Pt substituting for Ag in Ag [C2/m] (12.5% Pt) was studied in revPBE, where its density of states within about 0.4 eV of the Fermi level equals 0.255 states/eV per atom. Within SevenNet-l3i5 (machine-learned potential), the (11-20) surface of HfSe [P-6m2] (7.0 Å film) is found to have a surface energy of 1.1 J/m². hexagonal NbSe₂ [P6₃/mmc] was studied in optB88-vdW (remark: doubtful: it includes the strain energy of another functional's geometry), where its energy of formation equals -0.8 eV per atom. A neutral N interstitial in TlInN2 [P3m1] (32-atom cell) was studied in PBE+D3(BJ) (remark: doubtful: the moment doesn't fit the electron count, so bands are partly filled on this k-mesh), where its net spin moment of the cell equals 1.718 μB and its largest spin moment on one atom equals 0.499 μB.